| Crystal | Symmetry | Theory | Result |
|---|---|---|---|
| Co$_2$SiP$_4$O$_{14}$ | C2/c | r²SCAN+U | mean atomic spin moment of cobalt including its induced spin density 3 μ_B |
| Nb2Ga3Al4 | C2/m | r²SCAN | plasma frequency ω$_p$ 2.69 eV; Fermi-surface rms average of v$_F$ 3.52 ×10⁵ m/s; ρ$_0$ × λ 26.1 ×10⁻¹⁶ Ω m²; lowest plasma frequency ω$_p$ 2.56 eV; largest principal value of ω$_p$ 2.89 eV; ρλ product along the best axis 21.7 ×10⁻¹⁶ Ω m² |
| Na2CeSc2Se6 | C2/m | r²SCAN+rVV10 | E above hull 55 meV atom⁻¹; cohesive energy (E$_{coh}$) 4.65 eV atom⁻¹; mass density 4.42 g cm⁻³ |
| CuCr$_3$P$_4$O$_{16}$ | Pm | r²SCAN+U | elastic stiffness C46 4.1 GPa |
| PtNiCo$_4$ | P6/mmm | HSE | theoretical energy band gap 0.0 eV |
| Cs2BaPbBr6 | P21/c | r²SCAN+rVV10 | V$_{zz}$ at the Cs nucleus -2.53 ×10²¹ V/m²; EFG asymmetry parameter η at the Cs site 0.39; Cs NQCC (absolute value) 0.210 MHz; maximum cesium nuclear quadrupole resonance (NQR) frequency 0.044 MHz; V$_{zz}$ at the Ba nucleus 2.04 ×10²¹ V/m²; EFG asymmetry parameter η at the Ba site 0.64 |
| C$_6$H$_{16}$Br$_2$GeP$_2$ | C2/c | HSE | theoretical E$_g$^dir 4.33 eV; theoretical fundamental gap including spin–orbit effects 4.30 eV |
| AlPd$_8$Ta$_2$ | Immm | r²SCAN | ⟨V$_{Bader}$⟩(Ta) 13.1 Å^3; ⟨V$_{Bader}$⟩(Pd) 17.3 Å^3; ⟨V$_{Bader}$⟩(Al) 5.6 Å^3 |
| Mn$_3$Tl$_2$Br$_8$ | C2/m | r²SCAN+U+rVV10 | nearest-neighbour bond length d(Mn–Br) 2.65 angstrom; nearest-neighbour bond length d(Tl–Br) 3.22 angstrom |
| In$_2$PtPd$_6$ | Fmmm | r²SCAN | imaginary part of the dielectric constant due to interband transitions at 3 eV 9.3; imaginary part of the dielectric constant due to interband transitions at 5 eV 5.9 |
| SrCdP4O12 | P21/c | r²SCAN | B 51.8 GPa |
| W$_2$NCl$_8$ | P-1 | r²SCAN+U+rVV10 | valence-band effective DOS at room temperature 1.9e+20 cm^-3; energy separation to the next valence band of the same spin 0.92 eV; ΔE to VB top of opposite spin 1.01 eV |
| RuCaBO$_5$ | C2/c | HSE | theoretical E$_g$^dir 2.18 eV |
| Th$_2$Ce$_3$LaP$_6$ | C2/m | r²SCAN+rVV10 | density of states at the Fermi energy including spin-orbit interaction 0.54 per eV per atom |
| Pd$_2$CaSr | Amm2 | r²SCAN | volume-normalized absorption cross section of a small nanosphere in water (400–700 nm) 26 μm²/μm³; volume-normalized absorption cross section of a small nanosphere in water (700–1350 nm) 6.2 μm²/μm³ |
| Zn$_4$RuZr | F-43m | r²SCAN | V$_{zz}$ at the Zr nucleus 0.00 ×10²¹ V/m²; V$_{zz}$ at the Ru nucleus 0.00 ×10²¹ V/m²; V$_{zz}$ at the Zn nucleus -1.17 ×10²¹ V/m²; EFG asymmetry parameter η at the Zn site 0.00; Zn NQCC (absolute value) 3.44 MHz; maximum zinc nuclear quadrupole resonance (NQR) frequency 1.03 MHz |